At the r²SCAN level, LuZr₃ (space group P4/mmm) shows a density of states within about 0.2 eV of the Fermi energy of 1.355 states/eV per atom, a mean magnitude of the group velocity on the Fermi surface of 2.722 10⁵ m/s, a polarization-averaged intraband plasma energy of 4.011 eV, an intraband plasma frequency ωp (E ∥ ab) of 4.022 eV, an intraband plasma frequency ωp (E ∥ c) of 3.989 eV and an orientation-averaged ρλ product of 11.48 10⁻¹⁶ Ω m².